Calculated properties

According to DFT-r2SCAN, Zr₂Ga (I4/mcm) has an ωp (E ∥ a) of 3.6 eV and a Drude plasma energy ħω_p in the c direction of 5.0 eV.
According to PBEsol + spin-orbit coupling, Ca₃PtAl₃Ge₂ (P6̄2m) has an ωp (E ∥ a) of 3.4 eV and a Drude plasma energy ħω_p in the c direction of 2.7 eV.
At the DFT-r2SCAN level, YNi₃Al₉ (R32) shows a Drude plasma frequency of 3.4 eV, a root mean square electron velocity on the Fermi surface of 0.65 ×10⁶ m/s, a sum of the spin-up and spin-down DOS at the Fermi energy of 0.16 per eV per atom, a dimensionless electron–phonon coupling (EPC) strength λ of 0.13, a transport electron-phonon coupling constant of 0.13 and a phonon energy at 50% of the integrated transport EPC strength λtr of 27 meV.
According to PBEsol + spin-orbit coupling, dihafnium nitride (P3̄m1) has an ωp (E ∥ a) of 4.0 eV and a Drude plasma energy ħω_p in the c direction of 4.5 eV.
At the DFT-PBEsol level, luberoite (Pt₅Se₄) shows a Drude plasma frequency of 3.4 eV, a root mean square electron velocity on the Fermi surface of 0.49 ×10⁶ m/s, a logarithmic moment ωln of the Eliashberg function of 13 meV, a ħω̄_2 of 17 meV, a product λ⟨ω²⟩ of electron-phonon coupling strength and mean-square phonon energy of 69 meV² and a phonon energy ħω where cumulative λ(ω) reaches λ/2 of 13 meV.
At the DFT-r2SCAN level, Sc₂MgIr₄Ga (P4/mmm) shows a Drude plasma frequency of 5.4 eV, a root mean square electron velocity on the Fermi surface of 0.73 ×10⁶ m/s, a sum of the spin-up and spin-down DOS at the Fermi energy of 0.32 per eV per atom, a dimensionless electron–phonon coupling (EPC) strength λ of 0.15, a transport electron-phonon coupling constant of 0.15 and a phonon energy at 50% of the integrated transport EPC strength λtr of 14 meV.
At the DFT-r2SCAN level, TiW (Amm2) shows a Drude plasma frequency of 4.5 eV, a root mean square electron velocity on the Fermi surface of 0.38 ×10⁶ m/s, a logarithmic moment ωln of the Eliashberg function of 19 meV, a ħω̄_2 of 22 meV, a product λ⟨ω²⟩ of electron-phonon coupling strength and mean-square phonon energy of 240 meV² and a phonon energy ħω where cumulative λ(ω) reaches λ/2 of 20 meV.
According to DFT-r2SCAN, NdAuIn (P6̄2m) has a Drude plasma frequency of 3.2 eV, a root mean square electron velocity on the Fermi surface of 0.46 ×10⁶ m/s, a sum of the spin-up and spin-down DOS at the Fermi energy of 0.44 per eV per atom, a dimensionless electron–phonon coupling (EPC) strength λ of 0.33, a transport electron-phonon coupling constant of 0.39 and a phonon energy at 50% of the integrated transport EPC strength λtr of 8.7 meV.
At the DFT-r2SCAN level, Nb₅Ni₄P₄ (I4/m) shows a Drude plasma frequency of 2.4 eV, a root mean square electron velocity on the Fermi surface of 0.27 ×10⁶ m/s, a logarithmic moment ωln of the Eliashberg function of 24 meV, a ħω̄_2 of 28 meV, a product λ⟨ω²⟩ of electron-phonon coupling strength and mean-square phonon energy of 220 meV² and a phonon energy ħω where cumulative λ(ω) reaches λ/2 of 22 meV.
According to DFT-r2SCAN, YCoGe₂ (Cmcm) has a Drude plasma frequency of 4.6 eV, a root mean square electron velocity on the Fermi surface of 0.59 ×10⁶ m/s, a sum of the spin-up and spin-down DOS at the Fermi energy of 0.42 per eV per atom, a dimensionless electron–phonon coupling (EPC) strength λ of 0.41, a transport electron-phonon coupling constant of 0.40 and a phonon energy at 50% of the integrated transport EPC strength λtr of 15 meV.
According to PBEsol + spin-orbit coupling, Bi₂AsTe (R3̄m) has a Drude plasma frequency of 6.3 eV, a root mean square electron velocity on the Fermi surface of 0.95 ×10⁶ m/s, a sum of the spin-up and spin-down DOS at the Fermi energy of 0.50 per eV per atom, a dimensionless electron–phonon coupling (EPC) strength λ of 0.87, a transport electron-phonon coupling constant of 0.98 and a phonon energy at 50% of the integrated transport EPC strength λtr of 9.0 meV.
According to DFT-r2SCAN, BaZnGe (P6₃/mmc) has an ωp (E ∥ a) of 2.1 eV and a Drude plasma energy ħω_p in the c direction of 1.1 eV.